| crystal | space group | case | functional | remark | result | measured |
|---|---|---|---|---|---|---|
| Sr₂CrO₃H | Immm | - | rVV10+U | not the ground state | net moment 0.4 μB per atom | - |
| D022 VPt₃ | I4/mmm | - | HISS | - | calculated band gap 0.0 eV | - |
| SrAsP | Pna2₁ | - | GGA-PBEsol | - | energy of formation -0.6 eV per atom | - |
| C₃HClTe₃ | P2₁/c | at p = 6 GPa | r²SCAN+D3(BJ) | - | longest distance from H to its first shell of neighbours 1.080 Å; change in volume -19.97 % | - |
| V₁₀CuAu | C2/m | under +3% shear between [010] and [100] | WC | - | density of states within about 0.4 eV of the Fermi level 1.095 states/eV per atom | - |
| Cs2SiF6 | Fm-3m | - | LAK | doubtful: it includes the strain energy of another functional's geometry | energy of formation -3.4 eV per atom | formation enthalpy = -2801 kJ/mol (298 K) |
| UNiSn₅ | P4/mmm | - | PET-OMat-S (machine-learned potential) | - | elastic constant C44 11.22 GPa; Poisson's ratio (Hill average) 0.379; longitudinal speed of sound in a polycrystal 3.115 km/s; transverse speed of sound in a polycrystal 1.376 km/s; elastic Debye temperature 161.6 K | - |
| Sr₃NiN₂O | P4/mmm | - | r2SCAN meta-GGA | doubtful | mean electron mass 2.95 electron masses | - |